First-principles data

Crystal, Space group, System, Theory, Conduction band minimum below the vacuum level [eV]
AlBP₂, "Pmn2₁, no. 31", "(100) surface, thickness t = 12.1 Å", HISS, 3.59
AgInSe2, Pna21, "(010) surface, 12.8 Å film", PBEsol+D3, 4.73
InGa₄NAs₄, "Cm, no. 8", "(010) surface, thickness t = 7.8 Å", optB88-vdW, 4.19
strontium metatantalate, "P3̄1m, no. 162", "(112̄0) surface, thickness t = 10.6 Å", HSEsol+SOC, 2.92